Computed values

PBE0-D3(BJ)//ωB97X-D3(BJ) gives gaseous HfCp(NH2) (name: amido(cyclopentadienyl)hafnium) (remark: not checked against measurements) a VIE of 6.19 eV, an ionization energy (adiabatic) of 5.84 eV, an electron affinity at the fixed neutral geometry of 0.25 eV, an AEA of 0.30 eV and a vertical electron detachment energy of the anion of 0.30 eV. ωB97M-V without VV10//ωB97X-D3(BJ) predicts that gaseous Zr(MeCp)2 (name: bis(methylcyclopentadienyl)zirconium) has an electric dipole moment of 0.55 D. r²SCAN+rVV10 gives a cluster of 4 Co atoms on the bare monoclinic HfO$_{2}$($\bar{1}$11) surface (lowest-energy geometry found, no chemical reaction with the support) (remark: this method missed its lab check) an average binding energy per atom of the supported cluster, free-atom reference (positive = bound) of 3.07 eV and a reaction energy for dissociation into adsorbed fragments of 2 and 2 atoms of 1.30 eV. DFT-r2SCAN gives Si [#227] (under [100] uniaxial tensile stress) a bond length d of the most stretched Si–Si pair at a tensile strain of 0% of 2.356 angstrom, a bond length d of the most stretched Si–Si pair at a tensile strain of 1% of 2.359 angstrom, a bond length d of the most stretched Si–Si pair at a tensile strain of 2.5% of 2.365 angstrom, a bond length d of the most stretched Si–Si pair at a tensile strain of 5% of 2.377 angstrom, a bond length d of the most stretched Si–Si pair at a tensile strain of 7.5% of 2.390 angstrom and a bond length d of the most stretched Si–Si pair at a tensile strain of 10% of 2.405 angstrom.